We ran r2SCAN+rVV10 on a Li substitutional on Na (site 1 of 2) in Na2MnSiO4 (Pc, no. 7) (1 in 8) and found that its ΔE_sub is -0.3 eV. When a Mn substitutional on Sn in stannite Cu2CdSnSe4 (I-42m, no. 121) (1 in 4) is calculated with GGA-PBEsol, the ΔE_sub is 0.6 eV. When the SrIrIn2Ga2 (001) surface (Pmma, no. 51) (21.8 Å film) is calculated with r²SCAN, the mean nearest-neighbour (NN) spacing is 2.720 Å, the film thickness (nucleus to nucleus) is 20.10 Å and the shortest interatomic distance is 2.382 Å. When a Ru substitutional on Rh (next to 12 Rh) in TaRh7 (Fm-3m, no. 225) (1 in 28) is calculated with HSE06, the density of states within about 0.4 eV of the Fermi energy is 0.687 states/eV per atom. We ran GGA-PBEsol on a neutral Ir-on-Sb antisite defect in IrBiSb (P-1, no. 2) (36-atom cell, from the pure elements) and found that its formation energy E_f is 3.5 eV. We ran GGA-PBEsol on a neutral native S interstitial in Rb2Pt3S4 (Fmmm, no. 69) (36-atom cell, from the pure elements) and found that its formation energy E_f is 0.4 eV. When MgCu2GeSe4 (I-42m) is calculated with r2SCAN+D3(BJ), the mean atomic volume is 22 A^3/atom. When a neutral native Ba interstitial in Ba2CdSe2F2 (P-4m2, no. 115) (28-atom cell, from the pure elements) is calculated with MS-B86bl (remark: doubtful: it includes the strain energy of another functional's geometry), the formation energy E_f is 0.5 eV. When the Mg2PdAu8 (110) surface (C2/m, no. 12) (11.6 Å film) is calculated with r²SCAN, the vacuum work function is 4.4 eV. When the Ca2AsI (11-20) surface (R-3m, no. 166) (4.3 Å film) is calculated with HSE06, the mean nearest-neighbour (NN) spacing is 2.872 Å, the film thickness (nucleus to nucleus) is 2.604 Å and the shortest interatomic distance is 2.785 Å. When Rh3CuGa4 (P4/mmm) is calculated with BEEF-vdW, the density of states within about 0.4 eV of the Fermi energy is 0.353 states/eV per atom. We ran HSE06 on the SrS3 (100) surface (Aea2, no. 41) (10.1 Å film) and found that its E_vac − E_VBM is 5.1 eV.